{"compound": "Au7Ga2In2", "space_group": "No. 12", "system": "at 10 GPa", "method": "GGA-PBEsol", "theoretical band gap [eV]": 0.00}
{"compound": "SrIrNi", "space_group": "Imma", "system": "+1.6% uniaxial strain along [100]", "method": "HSE", "theoretical band gap [eV]": 0.00}
{"compound": "HfS3Se3Zr2", "space_group": "No. 146", "method": "sX-LDA", "theoretical band gap [eV]": 1.01}
{"compound": "Ti4InGa", "space_group": "C2/m", "method": "GGA-PBEsol", "theoretical band gap [eV]": 0.00}